- ordered MgSe<sub>0.5</sub>S<sub>0.5</sub> (P-4m2): r2SCAN+U, scaled to measurement E<sub>em</sub>(Mn²⁺) from r²SCAN+U 2.35 eV